Computed values

HSE06-D3(BJ)//r2SCAN+rVV10 with a ωB97M-V cluster correction predicts that the etch step (*Ge)(*GeH)2GeH + HF(g) → (*Ge)(*GeH)GeHF + *GeH2 (HF breaking the Ge-Ge chain bond) on Ge(110), with one H on each top Ge atom (1.36 nm² cell) (remark: not checked against measurements) has an adsorption energy ΔE_ads of the unreacted species (more negative = more strongly bound) of -0.13 eV and a reaction energy from separated reactants to product of 0.53 eV.
HSE06-D3(BJ)//r2SCAN+rVV10 with a CCSD(T) cluster correction gives the etch step (*O)SiF3 + FNO(g) → *ONO + SiF4(g) (FNO breaking the last Si-O back bond; once the site has reacted with 2 HF) on amorphous SiO2 surface bearing 4.1 OH per square nanometer (at the Si atom initially coordinated to three F at 1.56, 1.57 and 1.57 Å and one O at 1.60 Å, breaking the 1.60 Å bond, 1.45 nm² supercell) (remark: not checked against measurements; one patch of a glass that a learned potential made; one site of one small amorphous model; the surface is metastable, as it has a lower form) an adsorption energy ΔE_ads of the unreacted species (more negative = more strongly bound) of -0.36 eV, a reaction energy ΔEr (free reactants → free products) of -0.01 eV, an energy of reaction from infinitely separated reactants to surface-bound products prior to desorption of -0.13 eV and a desorption energy E_des of the volatile product of 0.13 eV.
rev-vdW-DF2//r2SCAN+rVV10 gives the etch step F2(g) → F (on a further Si and a further Si) + F (on the site's own Si), with the surface's Si-Si parted (the first reaction of F2 near the Si-Si back bond of (*Si)2SiF2; once the site has reacted with 1 F2) on Si(100)-(2×1), with one F on each dimer atom (1.18 nm² cell) (remark: not checked against measurements) an adsorption energy E_ads prior to reaction, with negative values for exothermic adsorption of -0.10 eV and a reaction energy from the separated reactants to the product of -5.71 eV.
HSE06-D3(BJ)//r2SCAN+rVV10 with a CCSD(T) cluster correction predicts that the etch step (*Ge)(*Si)SiF2 + HF(g) → (*Ge)SiF3 + *SiH (HF breaking the Si-Si back bond; once the site has reacted with 1 HF) on H-covered Si0.5Ge0.5(100) surface (2×1, 1 H on each dimer atom) (at the Si that starts bonded to F at 1.60, F at 1.61, Si at 2.35 and Ge at 2.39 Å, whose 2.35 Å bond breaks, 1.22 nm² cell) (remark: not checked against measurements; one random arrangement of the alloy) has an adsorption energy ΔE_ads of the unreacted species (more negative = more strongly bound) of -0.23 eV and a reaction energy from separated reactants to product of -1.28 eV.
r2SCAN+rVV10 predicts that the etch step *Sr + *OH + HCl(g) → *Sr-Cl + H2O(g) (HCl turning OH into H2O, with its Cl going to Sr; once the site has reacted with 1 HCl) on bare tetragonal SrTiO3(001), SrO-ended (1.21 nm² cell) (remark: not checked against measurements) has an adsorption energy E_ads prior to reaction, with negative values for exothermic adsorption of -0.71 eV, a reaction energy ΔE = E(separated products) − E(separated reactants) of -0.93 eV, an energy change from the separated reactants to the products as adsorbed, desorption not included of -2.03 eV and a desorption energy of the volatile product of 1.10 eV.
rev-vdW-DF2//r2SCAN+rVV10 gives the reaction NH3(g) + H* → NH2* + H2(g) (exchange with a surface group; the molecule's H atom bonds to the surface group's H atom, and the rest of the molecule stays on the surface) at a surface Al atom on otherwise bare AlN(10-10) (surface cell area 1.23 nm²) (remark: not checked against measurements) an E_ads of the unreacted molecule (negative = bound) of -1.96 eV, a net reaction energy including product desorption, from separated reactants to separated products of -0.77 eV, an E_rxn with the gaseous product still adsorbed, relative to the separated reactants of -0.98 eV and a desorption energy of the gas-phase product of 0.21 eV.
HSE06-D3(BJ)//r2SCAN+rVV10 predicts that the reaction O-H* + Sn(NMe2)4 → O-Sn(NMe2)3* + HNMe2 (first ligand exchange) on hydroxylated cubic bixbyite In2O3(111) with 3.4 bridging OH groups per nm² (surface cell area 1.78 nm²) (remark: not checked against measurements) has an E_ads of the unreacted molecule (negative = bound) of -1.96 eV, a net reaction energy including product desorption, from separated reactants to separated products of -2.11 eV, an E_rxn with the gaseous product still adsorbed, relative to the separated reactants of -2.43 eV and a desorption energy of the gas-phase product of 0.32 eV.
r2SCAN+rVV10 predicts that the etch step (*N)2(*NH)Si(NH2) + HF(g) → (*N)2SiF(NH2)···*NH2 (HF adding across the Si-N back bond (to *NH)) on β-Si3N4(0001) with 6.0 × 10^14 cm⁻² NH2 and 6.0 × 10^14 cm⁻² NH (surface unit cell of 1.50 nm²) (remark: not checked against measurements) has an adsorption energy E_ads prior to reaction, with negative values for exothermic adsorption of -0.80 eV and a reaction energy from the separated reactants to the product of 0.20 eV.
ωB97M-V//r2SCAN+rVV10 gives the etch step HCl(g) → Cl (on 1 Ti) + H (on 1 O) (HCl splitting its H-Cl bond, starting over Ti and O) on bare anatase TiO2(101) (surface unit cell of 1.16 nm²) (remark: not checked against measurements) an adsorption energy E_ads prior to reaction, with negative values for exothermic adsorption of -0.53 eV and a reaction energy from the separated reactants to the product of -1.02 eV.
HSE06-D3(BJ)//r2SCAN+rVV10 gives the ligand transfer F* + AlCl(CH3)2 → Cl* + AlF(CH3)2, which hands Cl to a top Al atom (originally bonded to 2 O and 2 F) on a-Al2O3 surface, F surface density 7.2 nm⁻² (surface unit cell of 1.11 nm²) (remark: not checked against measurements; one patch of a glass that a learned potential made; the surface is metastable, as it has a lower form) an adsorption energy E_ads prior to reaction, with negative values for exothermic adsorption of -2.03 eV, a reaction energy ΔE = E(separated products) − E(separated reactants) of -0.02 eV, an energy change from the separated reactants to the products as adsorbed, desorption not included of -1.27 eV and a desorption energy of the volatile product of 1.25 eV.
ωB97M-V//r2SCAN+rVV10 predicts that the ligand transfer F* + SOCl2 → Cl* + SOFCl, which hands Cl to a top Hf atom (originally bonded to 5 F and 3 O) on fluorinated monoclinic HfO2(-111), with 18.3 F per nm² (1.31 nm² cell) (remark: not checked against measurements; the starting site has a lower form; the surface is metastable, as it has a lower form) has an adsorption energy E_ads prior to reaction, with negative values for exothermic adsorption of -0.84 eV.
r2SCAN+rVV10 predicts that the reaction O-ZnEt* + O3 → O-Zn(CH2CH2-OOOH)* (oxidant's insertion; following O-H* + ZnEt2 → O-ZnEt* + C2H6; the grafted Zn is bonded to one O and one OH of the surface) on wurtzite-phase ZnO(0001) ALD starting surface with 5.6 bridging hydroxyls (OH) per nm² (surface cell area 1.08 nm²) (remark: not checked against measurements; an electron probably moves on adsorption; its electronic state is in doubt; the polar slab has an unscreened field; the surface has already gained unpaired spins) has an E_ads of the unreacted molecule (negative = bound) of -1.61 eV.
RPBE//r2SCAN+rVV10 predicts that the ligand transfer O* + CCl4 → O-CCl3* + Cl*, which hands Cl to a top Mg atom (originally bonded to 5 O) on clean MgO(100) slab (surface unit cell of 1.41 nm²) (remark: not checked against measurements) has an adsorption energy E_ads prior to reaction, with negative values for exothermic adsorption of 0.28 eV.